Relaxed structures from a DFT study of Sb substituting for Si at the coincidence interface of tetragonal MoSi2(110) with N-terminated TiN(111)

They can include metastable forms and reference structures, such as a clean host or a free molecule. Learned potentials proposed many of the starting structures, and made any amorphous part.

A periodic cell (Mo26N36SbSi51Ti27), relaxed in r2SCAN with the first 30 atoms held:
141
Lattice="9.0347 0 0 4.4959 7.8367 0 1.022 0.5919 23.6454" pbc="T T T"
Ti 1.481 0.875 19.153
Ti 4.508 0.895 19.246
Ti 7.517 0.874 19.198
Ti 2.994 3.488 19.2
Ti 5.972 3.499 19.177
Ti 9.009 3.476 19.153
Ti 4.486 6.066 19.177
Ti 10.533 6.091 19.246
Ti 7.482 6.087 19.255
N 4.514 2.606 20.216
N 9.011 5.101 20.225
N 6.029 5.245 20.211
N 12.02 5.245 20.216
N 7.388 7.903 20.225
N 10.524 2.616 20.314
N 10.594 7.89 20.313
N 7.52 2.629 20.369
N 13.536 7.84 20.369
Mo 9.047 1.76 21.849
Si 6.799 3.035 22.034
Si 11.227 3.023 22.005
Si 9.047 4.551 21.963
Si 13.53 7.013 22.034
Si 6.929 8.209 21.963
Si 11.17 8.223 22.036
Mo 4.515 1.828 22.251
Mo 6.718 5.645 22.257
Mo 11.346 5.633 22.251
Si 4.536 4.381 22.397
Si 8.975 6.952 22.472
Si 6.912 0.524 0.71
Si 9.101 1.792 0.653
Mo 6.878 3.105 0.74
Mo 4.595 7.047 0.74
Si 2.356 0.535 0.766
Si 4.62 1.803 0.769
Mo 2.339 3.109 0.814
Si 4.632 4.437 0.819
Si 9.15 4.403 0.766
Si 11.377 5.736 0.769
Mo 9.144 7.05 0.812
Si 6.839 5.715 0.859
Mo 3.494 1.155 3.034
Mo 8.01 1.16 3.013
Si 5.768 2.471 3.01
Si 10.266 2.467 3.027
Si 3.457 3.756 3.034
Si 7.99 3.754 3.018
Mo 5.736 5.076 3.036
Mo 10.254 5.082 3.035
Si 8.017 6.397 3.04
Si 12.527 6.4 3.01
Si 5.711 7.689 3.018
Si 10.251 7.691 3.038
Si 2.371 0.516 5.287
Si 6.906 0.521 5.282
Si 4.609 1.807 5.287
Si 9.124 1.805 5.295
Mo 2.349 3.114 5.28
Mo 6.874 3.119 5.285
Si 4.618 4.429 5.292
Si 9.141 4.426 5.287
Si 6.853 5.723 5.281
Si 11.375 5.725 5.287
Mo 4.604 7.037 5.285
Mo 9.127 7.04 5.278
Mo 3.487 1.166 7.532
Si 3.427 3.739 7.529
Mo 5.74 5.079 7.525
Mo 10.26 5.071 7.532
Si 7.999 6.387 7.493
Si 10.27 7.702 7.521
Mo 8.021 1.167 7.555
Si 5.76 2.47 7.566
Si 10.25 2.458 7.601
Si 8.001 3.766 7.573
Si 12.522 6.394 7.566
Si 5.726 7.693 7.573
Mo 9.132 7.043 9.65
Si 6.964 5.787 9.727
Si 2.438 0.448 9.823
Si 6.896 0.516 9.83
Si 4.628 1.676 9.815
Mo 2.31 3.091 9.841
Mo 6.891 3.129 9.805
Si 9.115 4.519 9.824
Si 11.27 5.808 9.816
Mo 4.622 7.048 9.805
Sb 4.593 4.414 9.95
Si 9.059 1.769 10.008
Mo 1.413 0.921 12.027
Mo 9.017 3.394 12.028
Si 9.116 7.036 12.089
Si 3.061 3.526 12.161
Si 6.064 3.497 12.171
Si 4.53 6.145 12.171
N 4.538 2.814 12.988
N 5.879 5.159 13.025
N 12.213 5.161 12.988
N 7.358 2.71 13.141
N 10.731 2.735 13.104
N 9.04 5.361 13.051
N 13.526 7.659 13.142
N 7.629 7.8 13.052
N 10.39 7.771 13.188
Ti 9.015 1.741 14.116
Ti 6.002 1.648 14.252
Ti 3.045 1.686 14.309
Ti 7.596 4.433 14.285
Ti 10.491 4.426 14.309
Ti 6.106 7.009 14.285
Ti 11.932 7.011 14.252
Ti 4.517 4.369 14.481
Ti 8.965 6.943 14.492
N 7.519 0.876 15.443
N 1.495 0.882 15.471
N 4.513 0.896 15.545
N 3.004 3.493 15.525
N 6.011 3.491 15.532
N 9.023 3.483 15.471
N 4.499 6.101 15.531
N 10.538 6.094 15.546
N 7.485 6.089 15.581
Ti 7.499 2.606 16.679
Ti 10.537 2.623 16.665
Ti 6.035 5.248 16.73
Ti 13.506 7.834 16.679
Ti 4.5 2.617 16.756
Ti 9.021 5.248 16.759
Ti 12.021 5.227 16.756
Ti 7.52 7.839 16.758
Ti 10.494 7.832 16.75
N 6.033 1.744 17.947
N 9.009 1.738 17.931
N 2.986 1.75 17.941
N 7.518 4.34 17.934
N 10.518 4.345 17.941
N 5.985 6.987 17.934
N 12.029 6.99 17.947
N 4.498 4.359 17.966
N 9.009 6.971 18.004

A periodic cell (Mo26N36SbSi51Ti27), relaxed in r2SCAN with the first 30 atoms held:
141
Lattice="9.0347 0 0 4.4959 7.8367 0 1.022 0.5919 23.6454" pbc="T T T"
Ti 1.481 0.875 19.153
Ti 4.508 0.895 19.246
Ti 7.517 0.874 19.198
Ti 2.994 3.488 19.2
Ti 5.972 3.499 19.177
Ti 9.009 3.476 19.153
Ti 4.486 6.066 19.177
Ti 10.533 6.091 19.246
Ti 7.482 6.087 19.255
N 4.514 2.606 20.216
N 9.011 5.101 20.225
N 6.029 5.245 20.211
N 12.02 5.245 20.216
N 7.388 7.903 20.225
N 10.524 2.616 20.314
N 10.594 7.89 20.313
N 7.52 2.629 20.369
N 13.536 7.84 20.369
Mo 9.047 1.76 21.849
Si 6.799 3.035 22.034
Si 11.227 3.023 22.005
Si 9.047 4.551 21.963
Si 13.53 7.013 22.034
Si 6.929 8.209 21.963
Si 11.17 8.223 22.036
Mo 4.515 1.828 22.251
Mo 6.718 5.645 22.257
Mo 11.346 5.633 22.251
Si 4.536 4.381 22.397
Si 8.975 6.952 22.472
Si 9.094 1.787 0.644
Si 6.905 0.52 0.698
Mo 6.872 3.101 0.729
Mo 4.588 7.044 0.729
Si 2.348 0.531 0.756
Si 4.614 1.8 0.762
Mo 2.331 3.104 0.804
Si 4.627 4.433 0.812
Si 9.143 4.399 0.756
Si 11.371 5.733 0.762
Mo 9.139 7.046 0.805
Si 6.832 5.711 0.851
Mo 3.48 1.147 3.018
Mo 7.996 1.152 2.995
Si 5.756 2.463 2.994
Si 10.252 2.458 3.01
Si 3.445 3.748 3.015
Si 7.977 3.746 3.002
Mo 5.723 5.068 3.02
Mo 10.241 5.074 3.018
Si 8.003 6.389 3.027
Si 12.514 6.393 2.994
Si 5.698 7.681 3.002
Si 10.238 7.683 3.026
Si 2.351 0.501 5.264
Si 6.884 0.507 5.264
Si 4.589 1.794 5.262
Si 9.099 1.791 5.268
Mo 2.331 3.103 5.256
Mo 6.856 3.104 5.261
Si 4.599 4.417 5.265
Si 9.118 4.416 5.264
Si 6.836 5.712 5.263
Si 11.354 5.713 5.262
Mo 4.583 7.028 5.26
Mo 9.107 7.028 5.257
Mo 3.462 1.142 7.495
Mo 7.995 1.151 7.544
Si 10.218 2.439 7.521
Si 5.731 2.459 7.524
Si 3.44 3.746 7.507
Mo 5.709 5.06 7.493
Mo 10.227 5.061 7.496
Si 7.972 6.371 7.491
Si 12.499 6.373 7.524
Si 10.24 7.684 7.511
Si 7.969 3.755 7.555
Si 5.702 7.669 7.555
Mo 9.114 7.032 9.649
Si 4.602 1.742 9.722
Mo 2.301 3.086 9.666
Si 4.604 4.42 9.701
Si 6.856 5.724 9.739
Si 11.314 5.751 9.723
Si 2.421 0.402 9.791
Si 6.843 0.484 9.835
Mo 6.793 3.153 9.774
Si 9.068 4.526 9.792
Mo 4.594 6.949 9.774
Si 8.969 1.716 9.978
Mo 1.365 0.963 11.95
Sb 3.071 3.532 11.947
Mo 9.029 3.33 11.95
Si 6.12 3.517 12.146
Si 4.575 6.185 12.146
Si 9.105 7.027 12.106
N 5.903 5.172 13.007
N 7.39 2.721 13.146
N 4.651 2.796 13.069
N 12.254 5.269 13.069
N 9.053 5.365 13.078
N 13.553 7.681 13.146
N 7.638 7.809 13.078
N 10.627 2.675 13.234
N 10.398 7.775 13.199
Ti 9.004 1.735 14.148
Ti 3.05 1.672 14.329
Ti 6.019 1.653 14.253
Ti 10.482 4.437 14.33
Ti 7.61 4.451 14.286
Ti 6.129 7.011 14.286
Ti 11.944 7.023 14.254
Ti 4.549 4.388 14.503
Ti 8.991 6.958 14.522
N 1.504 0.882 15.479
N 7.528 0.88 15.468
N 3.019 3.502 15.529
N 6.031 3.499 15.545
N 9.027 3.491 15.479
N 4.515 6.115 15.544
N 4.527 0.91 15.554
N 7.493 6.093 15.583
N 10.557 6.099 15.555
Ti 7.51 2.618 16.687
Ti 10.549 2.63 16.677
Ti 6.045 5.254 16.744
Ti 13.522 7.837 16.687
Ti 4.513 2.62 16.763
Ti 12.031 5.237 16.764
Ti 9.025 5.255 16.76
Ti 7.529 7.839 16.76
Ti 10.507 7.838 16.758
N 9.015 1.742 17.935
N 2.992 1.753 17.944
N 7.524 4.344 17.94
N 10.523 4.348 17.944
N 5.992 6.991 17.94
N 6.039 1.749 17.955
N 4.502 4.361 17.971
N 9.016 6.975 18.011
N 12.036 6.994 17.955

A slab (Mo26N36SbSi51Ti27, net moment 1.3 μB), relaxed in r2SCAN with the first 30 atoms held:
141
Lattice="9.0347 0 0 4.4959 7.8367 0 0 0 35.65" pbc="T T F"
Ti 1.481 0.875 12.351
Ti 4.508 0.895 12.445
Ti 7.517 0.874 12.396
Ti 2.994 3.488 12.399
Ti 5.972 3.499 12.375
Ti 9.009 3.476 12.351
Ti 4.486 6.066 12.375
Ti 10.533 6.091 12.445
Ti 7.482 6.087 12.453
N 2.892 0.066 13.424
N 4.514 2.606 13.414
N 9.011 5.101 13.424
N 6.029 5.245 13.409
N 12.02 5.245 13.414
N 6.098 0.053 13.511
N 10.524 2.616 13.512
N 0.005 0.003 13.567
N 7.52 2.629 13.567
Mo 9.047 1.76 15.047
Si 2.433 0.372 15.161
Si 6.674 0.386 15.235
Si 2.192 3.023 15.203
Si 6.799 3.035 15.232
Si 9.047 4.551 15.161
Si 4.495 7.013 15.232
Mo 4.515 1.828 15.449
Mo 11.346 5.633 15.449
Mo 6.718 5.645 15.455
Si 4.536 4.381 15.595
Si 8.975 6.952 15.67
N 2.998 0.001 6.501
N 6.01 0.002 6.505
N 9.02 0.001 6.502
N 4.497 2.613 6.504
N 7.507 2.613 6.502
N 10.519 2.613 6.5
N 5.995 5.226 6.502
N 9.007 5.226 6.501
N 12.018 5.227 6.504
Ti 2.991 1.741 7.242
Ti 6 1.741 7.247
Ti 9.014 1.741 7.234
Ti 4.49 4.354 7.247
Ti 7.501 4.354 7.242
Ti 10.512 4.355 7.242
Ti 5.989 6.966 7.242
Ti 9 6.966 7.247
Ti 12.01 6.965 7.247
N 1.497 0.873 8.787
N 4.506 0.868 8.789
N 7.514 0.873 8.792
N 2.989 3.485 8.783
N 6.004 3.486 8.78
N 9.016 3.49 8.787
N 4.491 6.099 8.78
N 7.51 6.104 8.783
N 10.509 6.103 8.789
Ti 3.012 0.008 9.9
Ti 6.017 0.006 9.921
Ti 9.022 0 9.893
Ti 4.508 2.617 9.909
Ti 7.507 2.615 9.893
Ti 10.533 2.622 9.878
Ti 6.01 5.234 9.899
Ti 9.019 5.235 9.899
Ti 12.027 5.234 9.909
N 2.994 1.748 11.124
N 6.013 1.745 11.138
N 9.014 1.741 11.129
N 7.511 4.358 11.121
N 10.519 4.354 11.124
N 5.997 6.973 11.121
N 12.019 6.974 11.138
N 4.494 4.357 11.151
N 9.01 6.972 11.154
Si 10.126 2.385 17.5
Si 3.378 1.129 17.615
Si 7.935 1.116 17.558
Si 5.642 2.396 17.616
Mo 7.9 3.698 17.588
Si 10.174 4.995 17.614
Si 12.4 6.328 17.616
Mo 5.619 7.639 17.589
Mo 3.365 3.703 17.666
Si 5.655 5.029 17.669
Si 7.862 6.307 17.709
Mo 10.166 7.641 17.658
Si 2.241 0.445 19.869
Si 6.774 0.445 19.89
Mo 4.518 1.746 19.89
Mo 9.034 1.753 19.867
Si 2.258 3.061 19.883
Si 6.79 3.064 19.857
Si 4.483 4.35 19.888
Si 9.014 4.348 19.867
Mo 6.76 5.67 19.892
Mo 11.276 5.676 19.888
Si 4.518 6.992 19.858
Si 9.038 6.989 19.899
Si 3.399 1.108 22.147
Si 7.919 1.107 22.123
Si 5.631 2.401 22.141
Si 10.151 2.398 22.145
Mo 3.381 3.71 22.147
Mo 7.896 3.71 22.132
Si 10.167 5.023 22.136
Si 12.402 6.316 22.131
Mo 5.629 7.629 22.141
Si 5.642 5.021 22.167
Si 7.874 6.316 22.159
Mo 10.147 7.63 22.15
Si 2.262 0.432 24.43
Si 6.785 0.448 24.408
Mo 4.517 1.762 24.412
Mo 9.028 1.765 24.383
Si 2.271 3.064 24.439
Si 6.766 3.07 24.401
Si 8.99 4.353 24.379
Mo 6.76 5.665 24.418
Mo 11.283 5.665 24.396
Si 4.51 6.981 24.391
Si 9.034 6.99 24.412
Si 4.495 4.362 24.46
Si 10.093 5.085 26.508
Si 10.141 2.263 26.604
Mo 7.925 3.714 26.628
Si 12.448 6.327 26.646
Mo 5.628 7.605 26.579
Mo 10.201 7.618 26.593
Si 3.539 1.067 26.707
Si 7.92 1.1 26.691
Si 5.644 2.414 26.664
Mo 3.355 3.739 26.701
Si 5.628 5.024 26.812
Si 7.892 6.381 26.764
Mo 9.779 3.742 28.532
Si 10.582 6.103 28.634
Mo 2.315 1.707 28.696
Si 6.505 6.989 28.807
Si 7.688 5.044 28.858
Sb 3.412 4.223 29.467

A slab (Mo26N36SbSi51Ti27, net moment 1.1 μB), relaxed in r2SCAN with the first 30 atoms held:
141
Lattice="9.0347 0 0 4.4959 7.8367 0 0 0 35.65" pbc="T T F"
Ti 1.481 0.875 12.351
Ti 4.508 0.895 12.445
Ti 7.517 0.874 12.396
Ti 2.994 3.488 12.399
Ti 5.972 3.499 12.375
Ti 9.009 3.476 12.351
Ti 4.486 6.066 12.375
Ti 10.533 6.091 12.445
Ti 7.482 6.087 12.453
N 2.892 0.066 13.424
N 4.514 2.606 13.414
N 9.011 5.101 13.424
N 6.029 5.245 13.409
N 12.02 5.245 13.414
N 6.098 0.053 13.511
N 10.524 2.616 13.512
N 0.005 0.003 13.567
N 7.52 2.629 13.567
Mo 9.047 1.76 15.047
Si 2.433 0.372 15.161
Si 6.674 0.386 15.235
Si 2.192 3.023 15.203
Si 6.799 3.035 15.232
Si 9.047 4.551 15.161
Si 4.495 7.013 15.232
Mo 4.515 1.828 15.449
Mo 11.346 5.633 15.449
Mo 6.718 5.645 15.455
Si 4.536 4.381 15.595
Si 8.975 6.952 15.67
N 2.998 0.001 6.501
N 6.01 0.002 6.505
N 9.02 0.001 6.502
N 4.497 2.613 6.504
N 7.507 2.613 6.502
N 10.519 2.613 6.5
N 5.995 5.226 6.502
N 9.007 5.226 6.501
N 12.018 5.227 6.504
Ti 2.991 1.741 7.242
Ti 6 1.741 7.247
Ti 9.014 1.741 7.234
Ti 4.49 4.354 7.247
Ti 7.501 4.354 7.242
Ti 10.512 4.355 7.242
Ti 5.989 6.966 7.242
Ti 9 6.966 7.247
Ti 12.01 6.965 7.247
N 1.497 0.873 8.787
N 4.506 0.868 8.789
N 7.514 0.873 8.792
N 2.989 3.485 8.783
N 6.004 3.486 8.78
N 9.016 3.49 8.787
N 4.491 6.099 8.78
N 7.51 6.104 8.783
N 10.509 6.103 8.789
Ti 3.012 0.008 9.9
Ti 6.017 0.006 9.921
Ti 9.022 0 9.893
Ti 4.508 2.617 9.909
Ti 7.507 2.615 9.893
Ti 10.533 2.622 9.878
Ti 6.01 5.234 9.899
Ti 9.019 5.235 9.9
Ti 12.027 5.234 9.91
N 2.994 1.748 11.124
N 6.013 1.745 11.139
N 9.014 1.742 11.129
N 7.511 4.358 11.121
N 10.519 4.354 11.124
N 5.997 6.973 11.121
N 12.019 6.974 11.139
N 4.494 4.357 11.151
N 9.01 6.972 11.154
Si 10.125 2.385 17.5
Si 3.378 1.129 17.614
Si 7.934 1.116 17.559
Si 5.642 2.396 17.616
Mo 7.9 3.698 17.588
Si 10.174 4.995 17.614
Si 12.4 6.328 17.616
Mo 5.618 7.639 17.589
Mo 3.365 3.703 17.666
Si 5.654 5.029 17.669
Si 7.862 6.307 17.709
Mo 10.166 7.641 17.658
Si 2.241 0.446 19.868
Si 6.775 0.445 19.891
Mo 4.518 1.745 19.89
Mo 9.034 1.753 19.866
Si 2.257 3.061 19.882
Si 6.789 3.064 19.857
Si 4.483 4.35 19.888
Si 9.013 4.348 19.868
Mo 6.76 5.67 19.891
Mo 11.276 5.676 19.887
Si 4.517 6.993 19.859
Si 9.038 6.989 19.899
Si 3.397 1.108 22.146
Si 7.917 1.109 22.126
Si 5.631 2.4 22.145
Si 10.15 2.398 22.144
Mo 3.381 3.711 22.144
Mo 7.894 3.711 22.133
Si 10.166 5.023 22.136
Si 12.399 6.316 22.134
Mo 5.628 7.63 22.138
Mo 10.147 7.631 22.149
Si 5.642 5.022 22.162
Si 7.874 6.317 22.157
Si 2.264 0.437 24.43
Si 6.777 0.446 24.419
Mo 4.509 1.764 24.404
Mo 9.026 1.76 24.381
Si 2.269 3.066 24.441
Si 6.766 3.068 24.412
Si 8.996 4.352 24.38
Mo 6.764 5.663 24.417
Mo 11.288 5.657 24.393
Si 4.518 6.988 24.384
Si 9.04 6.989 24.411
Si 4.492 4.357 24.453
Si 10.071 5.109 26.538
Si 10.132 2.285 26.587
Mo 7.912 3.735 26.636
Si 12.468 6.354 26.612
Mo 5.635 7.602 26.587
Mo 10.198 7.622 26.572
Si 3.523 1.055 26.712
Si 7.918 1.108 26.701
Si 5.634 2.398 26.672
Mo 3.345 3.752 26.722
Si 7.878 6.409 26.724
Si 5.636 5 26.756
Mo 9.859 3.705 28.565
Si 11.132 5.849 28.606
Mo 2.261 1.651 28.698
Si 7.77 5.07 28.816
Si 3.316 3.856 29.246
Sb 5.923 6.829 29.281

A slab (Mo26N36SbSi51Ti27, net moment 1 μB), relaxed in r2SCAN with the first 30 atoms held:
141
Lattice="9.0347 0 0 4.4959 7.8367 0 0 0 35.65" pbc="T T F"
Ti 1.481 0.875 12.351
Ti 4.508 0.895 12.445
Ti 7.517 0.874 12.396
Ti 2.994 3.488 12.399
Ti 5.972 3.499 12.375
Ti 9.009 3.476 12.351
Ti 4.486 6.066 12.375
Ti 10.533 6.091 12.445
Ti 7.482 6.087 12.453
N 2.892 0.066 13.424
N 4.514 2.606 13.414
N 9.011 5.101 13.424
N 6.029 5.245 13.409
N 12.02 5.245 13.414
N 6.098 0.053 13.511
N 10.524 2.616 13.512
N 0.005 0.003 13.567
N 7.52 2.629 13.567
Mo 9.047 1.76 15.047
Si 2.433 0.372 15.161
Si 6.674 0.386 15.235
Si 2.192 3.023 15.203
Si 6.799 3.035 15.232
Si 9.047 4.551 15.161
Si 4.495 7.013 15.232
Mo 4.515 1.828 15.449
Mo 11.346 5.633 15.449
Mo 6.718 5.645 15.455
Si 4.536 4.381 15.595
Si 8.975 6.952 15.67
N 2.998 0.001 6.501
N 6.01 0.002 6.505
N 9.02 0.001 6.502
N 4.497 2.613 6.504
N 7.507 2.613 6.502
N 10.519 2.613 6.5
N 5.995 5.226 6.502
N 9.007 5.226 6.501
N 12.018 5.227 6.504
Ti 2.991 1.741 7.242
Ti 6 1.741 7.247
Ti 9.014 1.741 7.234
Ti 4.49 4.354 7.247
Ti 7.501 4.354 7.242
Ti 10.512 4.355 7.242
Ti 5.989 6.966 7.242
Ti 9 6.966 7.247
Ti 12.01 6.965 7.247
N 1.497 0.873 8.787
N 4.506 0.868 8.789
N 7.514 0.873 8.792
N 2.989 3.485 8.783
N 6.004 3.486 8.78
N 9.016 3.49 8.787
N 4.491 6.099 8.78
N 7.51 6.104 8.783
N 10.509 6.103 8.789
Ti 3.012 0.008 9.9
Ti 6.017 0.006 9.92
Ti 9.022 0 9.893
Ti 4.508 2.617 9.909
Ti 7.507 2.615 9.893
Ti 10.533 2.622 9.878
Ti 6.01 5.234 9.899
Ti 9.019 5.235 9.899
Ti 12.027 5.234 9.91
N 2.994 1.747 11.124
N 6.013 1.745 11.139
N 9.014 1.742 11.129
N 7.511 4.358 11.121
N 10.519 4.354 11.124
N 5.997 6.973 11.121
N 12.019 6.974 11.139
N 4.494 4.357 11.151
N 9.01 6.972 11.155
Si 10.125 2.385 17.499
Si 3.378 1.129 17.614
Si 7.934 1.117 17.559
Si 5.642 2.396 17.616
Mo 7.9 3.699 17.589
Si 10.173 4.995 17.614
Si 12.4 6.329 17.616
Mo 5.618 7.639 17.589
Mo 3.365 3.703 17.667
Si 5.654 5.029 17.668
Si 7.862 6.308 17.709
Mo 10.165 7.642 17.659
Si 2.24 0.446 19.868
Si 6.775 0.446 19.89
Mo 4.517 1.746 19.89
Mo 9.034 1.753 19.867
Si 2.257 3.062 19.882
Si 6.79 3.064 19.858
Si 9.013 4.348 19.867
Si 4.482 4.35 19.887
Mo 6.76 5.67 19.892
Mo 11.276 5.677 19.889
Si 4.517 6.993 19.86
Si 9.037 6.989 19.898
Si 3.397 1.111 22.143
Si 7.919 1.108 22.127
Si 5.631 2.402 22.141
Si 10.15 2.399 22.145
Mo 3.38 3.712 22.146
Mo 7.896 3.71 22.135
Si 10.165 5.024 22.138
Si 12.397 6.317 22.136
Mo 5.628 7.631 22.14
Si 5.643 5.022 22.158
Si 7.874 6.316 22.156
Mo 10.146 7.633 22.15
Si 2.266 0.442 24.429
Si 6.775 0.45 24.422
Mo 4.509 1.77 24.401
Mo 9.03 1.759 24.39
Si 2.265 3.073 24.443
Si 6.767 3.069 24.407
Si 8.993 4.353 24.387
Mo 6.76 5.674 24.415
Mo 11.282 5.664 24.398
Si 4.522 6.985 24.383
Si 9.036 7 24.405
Si 4.488 4.364 24.451
Si 10.125 2.295 26.6
Mo 7.903 3.722 26.624
Si 10.054 5.111 26.553
Si 12.469 6.356 26.608
Mo 5.652 7.596 26.609
Mo 10.193 7.63 26.576
Si 3.557 1.07 26.711
Si 7.912 1.105 26.697
Si 5.634 2.421 26.659
Mo 3.335 3.769 26.709
Si 7.901 6.329 26.688
Si 5.614 5.006 26.773
Mo 9.839 3.746 28.573
Si 11.17 5.849 28.612
Mo 2.293 1.694 28.675
Si 6.605 6.992 28.787
Si 3.354 3.882 29.251
Sb 7.284 4.554 29.339

A slab (Mo26N36SbSi51Ti27), relaxed in r2SCAN with the first 30 atoms held:
141
Lattice="9.0347 0 0 4.4959 7.8367 0 0 0 35.65" pbc="T T F"
Ti 1.481 0.875 12.351
Ti 4.508 0.895 12.445
Ti 7.517 0.874 12.396
Ti 2.994 3.488 12.399
Ti 5.972 3.499 12.375
Ti 9.009 3.476 12.351
Ti 4.486 6.066 12.375
Ti 10.533 6.091 12.445
Ti 7.482 6.087 12.453
N 2.892 0.066 13.424
N 4.514 2.606 13.414
N 9.011 5.101 13.424
N 6.029 5.245 13.409
N 12.02 5.245 13.414
N 6.098 0.053 13.511
N 10.524 2.616 13.512
N 0.005 0.003 13.567
N 7.52 2.629 13.567
Mo 9.047 1.76 15.047
Si 2.433 0.372 15.161
Si 6.674 0.386 15.235
Si 2.192 3.023 15.203
Si 6.799 3.035 15.232
Si 9.047 4.551 15.161
Si 4.495 7.013 15.232
Mo 4.515 1.828 15.449
Mo 11.346 5.633 15.449
Mo 6.718 5.645 15.455
Si 4.536 4.381 15.595
Si 8.975 6.952 15.67
N 2.998 0.001 6.501
N 6.01 0.002 6.505
N 9.02 0.001 6.502
N 4.497 2.613 6.504
N 7.507 2.613 6.502
N 10.519 2.613 6.5
N 5.995 5.226 6.502
N 9.007 5.226 6.501
N 12.018 5.227 6.504
Ti 2.991 1.741 7.242
Ti 6 1.741 7.247
Ti 9.014 1.741 7.234
Ti 4.49 4.354 7.247
Ti 7.501 4.354 7.242
Ti 10.512 4.355 7.242
Ti 5.988 6.966 7.242
Ti 9 6.966 7.247
Ti 12.009 6.965 7.247
N 1.497 0.873 8.787
N 4.506 0.868 8.789
N 7.514 0.873 8.792
N 2.989 3.485 8.782
N 6.004 3.487 8.78
N 9.016 3.49 8.787
N 4.491 6.099 8.78
N 7.51 6.103 8.783
N 10.509 6.103 8.789
Ti 3.012 0.008 9.9
Ti 6.017 0.006 9.921
Ti 9.022 0 9.893
Ti 4.508 2.616 9.909
Ti 7.507 2.615 9.893
Ti 10.534 2.622 9.878
Ti 6.01 5.234 9.898
Ti 9.019 5.235 9.9
Ti 12.027 5.234 9.909
N 2.994 1.748 11.124
N 6.013 1.745 11.138
N 9.014 1.741 11.129
N 7.511 4.358 11.121
N 10.52 4.354 11.124
N 5.997 6.973 11.121
N 12.02 6.974 11.138
N 4.494 4.357 11.15
N 9.01 6.972 11.154
Si 10.126 2.386 17.501
Si 3.378 1.129 17.617
Si 7.934 1.116 17.561
Si 5.643 2.397 17.617
Mo 7.901 3.699 17.584
Si 10.174 4.994 17.617
Si 12.401 6.329 17.617
Mo 5.619 7.638 17.585
Mo 3.365 3.702 17.663
Si 5.654 5.028 17.669
Si 7.863 6.308 17.71
Mo 10.167 7.642 17.654
Si 2.241 0.446 19.871
Si 6.775 0.445 19.892
Mo 4.518 1.745 19.884
Mo 9.035 1.753 19.858
Si 2.256 3.06 19.885
Si 6.789 3.064 19.861
Si 9.015 4.348 19.87
Si 4.485 4.351 19.889
Mo 6.761 5.67 19.887
Mo 11.276 5.677 19.884
Si 4.515 6.991 19.862
Si 9.038 6.988 19.9
Si 3.398 1.106 22.141
Si 7.917 1.106 22.116
Si 5.637 2.404 22.148
Mo 3.383 3.713 22.133
Mo 7.894 3.716 22.125
Si 10.166 5.025 22.14
Si 12.407 6.319 22.147
Mo 5.631 7.626 22.128
Mo 10.15 7.633 22.149
Si 10.149 2.399 22.156
Si 5.644 5.024 22.166
Si 7.877 6.318 22.157
Mo 9.056 1.769 24.325
Si 2.257 0.426 24.423
Si 6.797 0.449 24.412
Mo 4.511 1.757 24.396
Si 6.789 3.032 24.424
Si 2.261 3.064 24.414
Si 4.497 4.363 24.434
Si 8.992 4.366 24.401
Mo 6.753 5.663 24.395
Mo 11.279 5.668 24.398
Si 4.499 7.014 24.434
Si 9.042 6.995 24.428
Si 10.094 2.314 26.528
Si 3.502 1.053 26.649
Si 5.629 2.452 26.63
Mo 7.876 3.763 26.608
Si 10.139 5.073 26.572
Si 12.441 6.319 26.633
Mo 5.691 7.577 26.626
Mo 10.191 7.659 26.639
Mo 3.344 3.726 26.691
Si 5.598 5.008 26.732
Si 7.892 6.323 26.712
Sb 8.218 1.206 28.351
Mo 2.232 1.593 28.622
Mo 9.79 3.723 28.599
Si 9.778 6.263 28.64
Si 7.637 4.924 28.914
Si 6.636 6.952 28.878
Si 3.178 3.811 29.138
